Computed values

Within r2SCAN, Ca and Hf co-doped wurtzite AlN (8.33% and 8.33% of cation sites, respectively) ((0001) film at -2% biaxial strain, one quasi-random Al40Ca4Hf4N48 cell, uniform polarization reversal through the layered hexagonal structure) (remark: not checked against measurements) is found to have a switching barrier E_b of 514.4 meV per formula unit, an energy offset of the reversed-polarization state from the starting state, without dopant migration of 18.3 meV per formula unit and a P_s along c (ΔP/2) of 133.0 μC/cm2.